formula; space group; system; method; remark; quadrupole coupling constant CQ(²⁷Al) [MHz]; N↑ − N↓ in the atom's Voronoi cell [electrons]
wurtzite AlN; P63mc; Os on Al's site, charge 0, spin 1/2, about Cs symmetry, nucleus: Al with 4 N at 1.88 to 1.90 Å, 3.15 Å from the atom with the most spin, mean of 2 alike; r²SCAN on HSE06 geometries; -; -1.80; 0.008
alpha-aluminum oxide; R3̄c; Zr_Al-Zr_Al pair, charge -1, spin 1/2, about Ci symmetry, nucleus: Al with 6 O at 1.82 to 1.99 Å, 3.24 Å from the atom with the most spin, mean of 2 alike; PBEsol on HSE06 geometries; -; -4.10; 0.006
α-quartz germania; P3₁21; Al_Ge-Y_Ge pair, charge -1, spin 1/2, about C1 symmetry, nucleus: Al with 4 O at 1.72 to 1.81 Å, part of the defect, 1.81 Å from the atom with the most spin; DD-PBE0 on HSE06 geometries; -; 12.6; -0.008
rutile tin dioxide; P4₂/mnm; Al_Sn-Al_Sn pair, charge 0, spin 1, about C1 symmetry, nucleus: Al with 6 O at 1.87 to 2.17 Å, part of the defect, 2.17 Å from the atom with the most spin; PBEsol on HSE06 geometries; not a gapped ground state in this method; -3.37; -0.007